Calculated properties

Na₂Mg(SO₃)₂·2H₂O (space group #2) was studied in r²SCAN+rVV10, where its C11 equals 114 GPa, its C12 equals 29.7 GPa, its C13 equals 18.3 GPa, its C22 equals 58.1 GPa, its C23 equals 28.0 GPa and its C33 equals 68.5 GPa.

Within r2SCAN, Zn₄Sc₃Ge₄ (space group #12) is found to have a C_abs/V of a small sphere in water (400–700 nm) of 11 μm²/μm³ and a C_abs/V of a small sphere in water (700–1350 nm) of 4.6 μm²/μm³.

Within r2SCAN, Ca₆As₂NS (space group #14) is found to have an EFG tensor eigenvalue Vzz for As of -4.07 ×10²¹ V/m², an arsenic electric field gradient (EFG) asymmetry parameter of 0.35, an As NQCC (absolute value) of 30.6 MHz, a highest As NQR frequency of 15.6 MHz, an EFG tensor eigenvalue Vzz for N of -1.45 ×10²¹ V/m² and a nitrogen electric field gradient (EFG) asymmetry parameter of 0.79.

AlAg₂Ca₆ (space group #71) was studied in r2SCAN, where its density of states at the Fermi level equals 0.68 per eV per atom.